We ran DFT (r2SCAN) on monoclinic V3Ir7 (C2/m) and found that its minimum V–Ir interatomic distance is 2.62 Å.
We ran DFT (r2SCAN) on hexagonal Zr6NbBi2 (P-62m) and found that its minimum Zr–Nb interatomic distance is 2.73 Å and its minimum Zr–Bi interatomic distance is 3.06 Å.
We ran r2SCAN+rVV10 on monoclinic Sr4GeTeBr2 (P2/m) and found that its minimum Sr–Ge interatomic distance is 3.01 Å, its minimum Sr–Te interatomic distance is 3.26 Å and its minimum Sr–Br interatomic distance is 3.28 Å.
We ran r2SCAN+rVV10 on CuGaBr4 (P-42c) and found that its minimum Ga–Br interatomic distance is 2.35 Å and its minimum Cu–Br interatomic distance is 2.43 Å.
When monoclinic Fr2Zn2Se3 (C2/m) is calculated with r2SCAN+rVV10, the minimum Zn–Se interatomic distance is 2.39 Å and the minimum Fr–Se interatomic distance is 3.48 Å.
When hexagonal BaLaSe2 (P6_3/mmc) is calculated with r2SCAN+rVV10, the minimum La–Se interatomic distance is 3.06 Å and the minimum Ba–Se interatomic distance is 3.26 Å.
We ran DFT (r2SCAN) on Nb6Mn5Fe (Immm) and found that its minimum Nb–Mn interatomic distance is 2.64 Å and its minimum Nb–Fe interatomic distance is 2.65 Å.
We ran DFT (r2SCAN) on Hf2CoGa3 (Cm) and found that its minimum Co–Ga interatomic distance is 2.36 Å, its minimum Ga–Ga interatomic distance is 2.49 Å, its minimum Hf–Co interatomic distance is 2.75 Å and its minimum Hf–Ga interatomic distance is 2.81 Å.
We ran DFT (r2SCAN) on tetragonal Ba2Zn7Ga (P-4m2) and found that its minimum Zn–Zn interatomic distance is 2.59 Å, its minimum Zn–Ga interatomic distance is 2.61 Å and its minimum Ba–Zn interatomic distance is 3.46 Å.
We ran DFT (r2SCAN) on Sr3EuN2Cl2 (Cm) and found that its minimum Eu–N interatomic distance is 2.51 Å, its minimum Sr–N interatomic distance is 2.61 Å and its minimum Sr–Cl interatomic distance is 3.08 Å.
When tetragonal La2RuIrB2N2 (P-4m2) is calculated with DFT (r2SCAN), the minimum B–N interatomic distance is 1.48 Å, the minimum Ir–B interatomic distance is 2.24 Å, the minimum Ru–B interatomic distance is 2.24 Å and the minimum La–N interatomic distance is 2.52 Å.
We ran r2SCAN+rVV10 on monoclinic BaPaBr6 (C2/m) and found that its minimum Pa–Br interatomic distance is 2.78 Å and its minimum Ba–Br interatomic distance is 3.19 Å.
We ran DFT (r2SCAN) on monoclinic MgGa2O4 (magnesium gallate) (Cm) and found that its minimum Ga–O interatomic distance is 1.85 Å and its minimum Mg–O interatomic distance is 1.95 Å.
When monoclinic Ca3Sn2Si4O14 (C2/c) is calculated with DFT (r2SCAN), the minimum Si–O interatomic distance is 1.58 Å, the minimum Sn–O interatomic distance is 2.01 Å and the minimum Ca–O interatomic distance is 2.23 Å.
We ran DFT (r2SCAN) on orthorhombic ScTaCo2Bi2 (Pmn2_1) and found that its minimum Ta–Co interatomic distance is 2.42 Å, its minimum Co–Bi interatomic distance is 2.57 Å and its minimum Sc–Co interatomic distance is 2.66 Å.
We ran r2SCAN+rVV10 on CsCe2S6 (Immm) and found that its minimum S–S interatomic distance is 2.09 Å, its minimum Ce–S interatomic distance is 2.80 Å and its minimum Cs–S interatomic distance is 3.54 Å.